interstitially incorporated Y in amorphous La₂O₃, in charge state +3, E_F = (E_VBM + E_CBM)/2, averaged over the most favourable site per cell / r²SCAN (remark: not checked against measurements; a learned potential made the glass; the glass settled further in some cells) / heat of solution relative to bulk Y -6.71 eV / solution energy (atomic Y reference) -10.82 eV
bare Mo(110), band of the up-and-down vibration of H bonded to three Mo (mixed with the in-plane vibration of H bonded to three Mo; one mode per cell) at the reacting site before the step Br* + H* → HBr (earlier: HBr dissociates at a bond to H), 1.1 nm² cell / rev-vdW-DF2 (remark: not checked against measurements) / IR band intensity per simulation cell (electric field along the surface normal) 0.4 km/mol